First-principles data

Within TM, CaLa2SiN [P4/mmm] is found to have a volume of 23.7 Å³ per atom.
Within vdW-DF-C09, the lead tin sulfide PbSnS2 [Amm2] is found to have a volume of 24.6 Å³ per atom.
Within r2SCAN+rVV10, Pb2Sn2Se3Te [Cm] is found to have a volume of 29.2 Å³ per atom.
the lanthanum molybdenum nitride LaMoN3 [Cmcm] was studied in HSE06, where its volume equals 15.1 Å³ per atom.
the scandium indium zirconium selenide Sc3In3ZrSe8 [R-3m] was studied in PET-OMAD-S+D3(BJ) (machine-learned potential), where its volume equals 23.8 Å³ per atom.
RbAu2PTe4 [I222] was studied in HSE06, where its volume equals 36.7 Å³ per atom.
Cs2H2FBr3 [Fmm2] was studied in PBEsol, where its volume equals 31.2 Å³ per atom.
Cd3HgSSe3 [Amm2] was studied in LAK, where its volume equals 29.7 Å³ per atom.
Within SevenNet-l3i5 (machine-learned potential), Sn3SbO4F3 [R3] is found to have a volume of 20.3 Å³ per atom.
InAl3N3Sb [P3m1] was studied in r²SCAN, where its volume equals 16.0 Å³ per atom.
the zirconium copper phosphide ZrCu5P [P4/mmm] was studied in r2SCAN+SOC, where its volume equals 14.3 Å³ per atom.
Within r2SCAN+rVV10, MgGeSb2 [I-42d] is found to have a volume of 31.0 Å³ per atom.
AgCuCdSiTe4 [I-4] ((110)-plane biaxial strain: +2%) was studied in r2SCAN+SOC, where its volume equals 30.4 Å³ per atom.
the cadmium mercury sulfide Cd5Hg3S8 [P3m1] ((0001)-plane biaxial strain: -2%) was studied in r²SCAN, where its volume equals 25.1 Å³ per atom.
Within LDA, the Cu-Cd compound CuCd2 [Fm-3m] is found to have a volume of 18.8 Å³ per atom.
Within PBEsol, the calcium nickel sulfide CaNi4S8 [R-3m] is found to have a volume of 19.2 Å³ per atom.
Cs4Ba3SrAs2Sb2 [Fmm2] was studied in PBEsol, where its volume equals 46.0 Å³ per atom.
Pd6CuAu2Zn3 [Cmmm] (at 5 GPa) was studied in PBEsol, where its volume equals 13.9 Å³ per atom.
InAlP2 [P-4m2] (-1.5% biaxial strain in the (100) plane) was studied in r²SCAN, where its volume equals 22.6 Å³ per atom.
SrSn4Se2S3 [Imm2] was studied in PET-OMAD-S (machine-learned potential), where its volume equals 25.5 Å³ per atom.
the Rh-Ir compound RhIr3 [Cmmm] was studied in r²SCAN, where its volume equals 14.1 Å³ per atom.
Within r²SCAN, the cesium lanthanum indium iodide CsLaIn2I6 [R3] ((0001)-plane biaxial strain: -0.8%) is found to have a volume of 51.4 Å³ per atom.
the W-Pd-Pt compound WPdPt [Cmcm] was studied in r2SCAN-L, where its volume equals 15.3 Å³ per atom.
the lutetium iridium silicide LuIrSi3 [I4mm] was studied in rev-vdW-DF2, where its volume equals 16.8 Å³ per atom.